DFT results

tantalum niobium bromide (Ta3Nb3Br16) (space group Cm), (001) plane strained biaxially by +1% by PBE+D3(BJ) → volume per atom 26 Å3/atom
BiOI (space group Pnma) by PBE+D3(BJ) → CBM effective mass 0.46 m_0